Calculated properties

| compound | system | functional | remark | result |
|---|---|---|---|---|
| N$_2$ on Si-terminated HfSi(210) (b < c < a setting) | - | rev-vdW-DF2 | - | nearest surface Hf distance from adsorbate N 2.27 Å; internal N-N bond length of the adsorbate 1.11 Å |
| NH(ads) on a-HfO$_2$, OH site density 6.7 /nm² | non-dissociative adsorption, θ = 0.84 nm⁻² | r2SCAN+rVV10 | one small patch, and a learned potential made the glass; a bond of the surface opens | minimum N-Hf distance between adsorbate N and surface Hf 2.21 Å; minimum N-O distance between adsorbate N and surface O 1.45 Å; largest change in N-H bond length on adsorption -0.024 Å |